* ZnCr2Se4 (Fd-3m): r2SCAN0 spin moment of chromium 3.02 μ_B; vs expt.: ordered moment = 3 μB (for Cr, 4.2 K)
* trigonal N₆H₂₄Sb₄S₃O₁₂F₁₂ (P3, trigonal): B3LYP (remark: it relaxed far from the starting structure) average volume per atom 11.4 Å³/atom
* rhombohedral BiTlS₂ (R-3m, rhombohedral): LDA calculated VBM–CBM gap 0.00 eV; vs expt.: band gap = 0.4 eV
* tetragonal FeTe (P4/nmm): rVV10 a 3.775 Å, cell parameter along the c axis 6.534 Å; vs expt.: a = 3.825, c = 6.291 Å (PbO structure)